DFT results

## Pt_Si point defect near the SiO2/Si(001) interface, 3.6 Å into the Si from interface 1
TASK results
remark: one site in one model; one charge is only metastable
E(+2/+1) − E_V, with E_V of Si: -0.48 eV
E(+1/0) − E_V, with E_V of Si: -0.23 eV
E(-1/-2) − E_V, with E_V of Si: 1.13 eV